Calculated properties

- rearranged form of amorphous Si3N4 with F and NH, one impact of a neutral 5 eV O atom, incident along the normal, aimed at a point 0.1 Å from the highest Si atom, on a line that passes 0.69 Å from F 0.6 Å above the top and 0.10 Å from Si 0.8 Å below the top, slab at 0 K: r2SCAN meta-GGA (remark: not checked against measurements; one trajectory, not a mean; a learned potential made the glass) net energy change after the O impact: relaxed slab with the O plus whatever left it at rest, minus pristine slab plus free O -2.79 eV
- slab of Si0.5Ge0.5(100)-(2×1) with one Cl at each end of every surface dimer, one impact of a neutral 50 eV Kr atom, incident at 0° to the surface normal, trajectory 0.53 Å from Cl (height 2.0 Å above the top) and 1.22 Å from a top-level Ge, 0 K slab: RPBE on r2SCAN geometries (remark: not checked against measurements; the slab is thin for this impact; a longer run might end differently; one trajectory, not a mean) ΔE from the pre-impact slab and free projectile to the relaxed slab and everything that left it, at rest 4.90 eV
- bare Mo(110), one impact of a neutral 50 eV Ar atom, incident along the normal, aimed at a point 0.1 Å from the highest Mo atom, on a line that passes 0.10 Å from Mo at the top and 1.47 Å from Mo 2.1 Å below the top, slab at 0 K: RPBE on r2SCAN geometries (remark: not checked against measurements; not converged with the k-mesh; one trajectory, not a mean) ΔE from the pre-impact slab and free projectile to the relaxed slab and everything that left it, at rest 2.80 eV
- rearranged form of amorphous SiO2 with F, one impact of a neutral 25 eV Ar atom, incident along the normal, aimed at a point 0.1 Å from the highest Si atom, on a line that passes 0.89 Å from F 0.8 Å above the top and 0.10 Å from Si 0.4 Å below the top, slab at 0 K: RPBE on r2SCAN geometries (remark: not checked against measurements; one trajectory, not a mean; a learned potential made the glass) ΔE from the pre-impact slab and free projectile to the relaxed slab and everything that left it, at rest 3.19 eV
- substrate-free single-layer h-BN, one impact of a neutral 5 eV O atom, incident along the normal, on a line that passes 0.71 Å from B at the top and 0.73 Å from N at the top, slab at 0 K: r2SCAN+rVV10 on r2SCAN geometries (remark: not checked against measurements; one trajectory, not a mean) net energy change after the O impact: relaxed slab with the O plus whatever left it at rest, minus pristine slab plus free O -1.33 eV
- GaN(0001) with θ(Cl) = 3/4 ML, 1 ML being one per top Ga, one impact of a neutral 15 eV Ar atom, normal incidence, aimed 0.1 Å from the highest atom (Cl), path passing 0.13 Å from Cl 2.1 Å above the top and 0.40 Å from Ga at the top, slab at 0 K: r2SCAN+rVV10 on r2SCAN geometries (remark: not checked against measurements; one trajectory, not a mean; too near zero to tell its sign) ΔE from the pre-impact slab and free projectile to the relaxed slab and everything that left it, at rest 0.01 eV
- bare Si(100)-p(2×2) surface with asymmetric dimers, one impact of a neutral 25 eV C atom, incidence along the surface normal, lateral distance 1.79 Å to an Si atom at the top and 0.84 Å to an Si atom 1.4 Å below the top, slab temperature 0 K: r2SCAN+rVV10 on r2SCAN geometries (remark: not checked against measurements; not converged with the k-mesh; one trajectory, not a mean; too near zero to tell its sign) net energy change after the C impact: relaxed slab with the C plus whatever left it at rest, minus pristine slab plus free C -0.29 eV